First-principles data

- Co1 Ni2 Pt2 Si4, (112̄0) surface slab, around 8 angstroms thick, outermost cobalt swapped out for molybdenum: PBEsol electron work function 4.92 eV
- Ba3 Sn2(100) surface [P4₃2₁2], slab thickness = 13.1 Å: r2SCAN electron work function 2.62 eV
- N2 Sb1 U2(101) surface [I4/mmm], slab thickness = 10.9 Å: LDA electron work function 2.52 eV
- Te6 Ti1 Zr2, neutral zirconium-on-tellurium antisite (next to 2 Ti and 1 Zr) in a sheet, simulation box of 27 atoms: r²SCAN+SOC (remark: doubtful) electron work function 4.79 eV
- B1 Co6 Hf2(111) surface [Fm3̄m], slab thickness = 17.2 Å: PBEsol electron work function 4.94 eV
- Mn1 Pd1 Te4, (010) surface slab, film thickness ca. 8 Å, Miller–Bravais indices {11-20} in the underlying hexagonal lattice: PBEsol electron work function 4.72 eV
- Co1 Fe1 Si1, (010) surface slab, with a thickness of about 7 Å: HSE06 (remark: doubtful) electron work function 4.46 eV
- Cu2 Fe1 In1 Se4(100) surface [I4̄2m], slab thickness = 8.5 Å: PBEsol electron work function 4.74 eV
- Au1 Sc1 Y2(010) surface [Imm2], slab thickness = 7.6 Å: PBEsol electron work function 3.50 eV
- Fe5 Mn1 Ni6(100) surface [C2/m], slab thickness = 12.2 Å: r2SCAN (remark: doubtful: this method may have relaxed the cell to another structure than the given one) electron work function 4.77 eV
- Rh2 W1(001) surface [I4₁/amd], slab thickness = 5.7 Å: HSE06 electron work function 4.92 eV
- Al4 Ni1 Rh2 Ru1(110) surface [P4mm], slab thickness = 6.3 Å: r²SCAN+rVV10 electron work function 4.88 eV
- AgBrCl [Cm], sheet, 4 layers: HISS (remark: doubtful) electron work function 7.03 eV
- Nb2 Rh1 S6, neutral rhodium-site vacancy in a sheet, simulation box of 45 atoms: rev-vdW-DF2 (remark: doubtful) electron work function 6.19 eV
- Au1 In1 Sr1(100) surface [Pnma], slab thickness = 7.7 Å: HSE06 electron work function 3.60 eV
- Ti2Si [P63/mmc], (10-10) surface, 15.2 Å film: TASK electron work function 3.81 eV
- Ca1 Cu2 Mg2(010) surface [C2/m], slab thickness = 8.1 Å: MS-B86bl electron work function 3.35 eV
- Cu1 Pt2 Sc4 Zn1, (112̄0) surface slab, ≈9-Å-thick layer, film plane {110} in the underlying cubic frame, outermost Cu exchanged for Fe: r2SCAN electron work function 3.65 eV
- In6 Mg1 Sn2(112̄0) surface [P3̄m1], slab thickness = 5.2 Å: optB88-vdW electron work function 4.09 eV
- Au1 Pd5(100) surface [Cmmm], slab thickness = 7.8 Å: r2SCAN electron work function 5.18 eV
- Au2 Ga2 Y1(100) surface [P4/nmm], slab thickness = 4.3 Å: r2SCAN (remark: doubtful: the cells may differ in a second way, such as a distortion that only some of them made, so their differences needn't come from the stated change) electron work function 4.12 eV
- BaYPt2 [P4/mmm], (110) surface, 10.1 Å film: r2SCAN electron work function 2.47 eV
- vanadium diselenide, neutral vanadium-on-selenium antisite in a sheet, simulation box of 36 atoms: PBEsol (remark: doubtful) electron work function 5.33 eV
- La2 Mn2 O3 Se2(100) surface [I4/mmm], slab thickness = 6.0 Å: r2SCAN (remark: not the ground state) electron work function 2.89 eV